[SevenNet-0+D3(BJ) (machine-learned potential)] calcium bismuth sulfide CaBi2S4 (R-3m, No. 166): elastic constant C44 = 19.14 GPa, Poisson's ratio (Hill average) = 0.310
[N12-SX] NaCr5Se8 (C2/m), neutral Se vacancy (site 4 of 4), 28-atom cell: theoretical widest gap near the Fermi level = 0.606 eV, theoretical gap between filled and empty levels = 0.606 eV, net spin moment of the cell = 32 μB, largest spin moment on one atom = 3.501 μB
[r2SCAN meta-GGA] calcium gold silver nitride Ca4AuAgN2 (Pm, No. 6), neutral V_{Ag} center, 32-atom simulation cell (remark: doubtful: the moment doesn't fit the electron count, so bands are partly filled on this k-mesh): net spin moment of the cell = 0.769 μB, largest spin moment on one atom = 0.021 μB
[DFT (PBEsol)] ZrTiAg (I4mm): formation energy = -0.1 eV/atom
[DFT (PBEsol)] URuSi (Pnma), Lu substituting for U, 1 in 8 (remark: doubtful: the cells may be in different spin or electronic states, so their differences needn't come from the stated change): lattice constant a = 7.275 Å, lattice constant b = 4.065 Å, lattice constant c = 6.679 Å, mean distance from the doped site to its 13 nearest neighbours = 3.011 Å, change in volume per atom = 1.577 %
[r2SCAN meta-GGA] HfRuPdGa (I-4m2), Zr substituting for Hf, 1 in 8: lattice constant a = 4.229 Å, lattice constant c = 6.986 Å, mean distance from the doped site to its 12 nearest neighbours = 2.834 Å, change in volume per atom = 0.186 %
[r2SCAN meta-GGA] W2SSe3 (Imm2), neutral Se vacancy (site 3 of 3), 24-atom cell, from the pure elements (remark: doubtful: it includes the strain energy of another functional's geometry): formation energy = 2.9 eV
[DFT-LDA] molybdenum vanadium rhenium sulfide Mo2VReS8 (Imm2, No. 44) (remark: doubtful: it includes the strain energy of another functional's geometry): formation energy = -1.0 eV/atom